Calculated properties

SrIr2Si2 (space group I4/mmm), (100) surface, 4.1 Å film
functional: LDA
vacuum work function: 4.26 eV

ordered Pb4SnSe3Te0.5S1.5 (space group Pm)
functional: PET-OMAD-S (machine-learned potential)
shear modulus (VRH average): 22.67 GPa
VRH-averaged elastic modulus E: 58.67 GPa
frequency of the highest optical mode at Γ in the computed cell: 196.2 1/cm
mixing enthalpy with respect to R3m Pb4SnSe3Te2 and R3m Pb4SnSe3S2: 6.907 meV per atom
νH: 0.294
isotropic aggregate VP: 3.162 km/s

Ba2Au (space group Fd-3m)
functional: SevenNet-0 (machine-learned potential)
average volume per atom: 53.5 Å³/atom

TaMo4CN4 (space group P3m1), neutral Ta_Mo center (site 1 of 4), 40-atom host supercell, chemical potentials taken from the elemental phases
functional: WC
remark: doubtful: it includes the strain energy of another functional's geometry
formation energy: -1.90 eV

Zr2GaSb3 (space group P-4m2), neutral Zr-on-Sb antisite (9-fold site), 24-atom cell, from the pure elements
functional: optB88-vdW
remark: doubtful: it includes the strain energy of another functional's geometry
formation energy: 2.49 eV

NaTlO2 (space group P63/mmc), neutral V_Na center, 32 atoms per supercell
functional: HSEsol
computed largest energy gap near the Fermi level: 1.256 eV
computed energy separation between the highest filled and lowest empty states: 0.000 eV
total spin moment per cell: 1 μ_B
maximum site-projected spin moment: 0.096 μ_B

A15 Ta3Au (space group Pm-3n), Ag_Ta center, substitution level 1/24
functional: TM
remark: doubtful: the average over energy may be far from the value at the Fermi level itself, and can even change the other way
density of states within about 0.4 eV of the Fermi energy: 0.972 states/eV per atom

ordered W0.5Mo0.5SSe, 2D sheet
functional: vdW-DF-cx
remark: doubtful
VBM depth below vacuum: 5.39 eV

NbSn3S7Se (space group P3m1), In_Sn center (site 3 of 3), substitution level 1/9
functional: HSE06+D3(BJ)
substitution energy: 0.90 eV

Ti2WAl (space group P4/mmm)
functional: r²SCAN+rVV10
density of states within about 0.2 eV of the Fermi energy: 0.545 states/eV per atom
Fermi velocity averaged over the Fermi surface: 4.208 10⁵ m/s

CsClF6 (space group R-3)
functional: HSE06
computed E_gap: 4.81 eV

Ag2InBSe4 (space group I-4), Ti substituting for In, 1 in 4
functional: HSE06
computed largest energy gap near the Fermi level: 1.568 eV
computed energy separation between the highest filled and lowest empty states: 1.568 eV
total spin moment per cell: 1 μ_B
maximum site-projected spin moment: 0.887 μ_B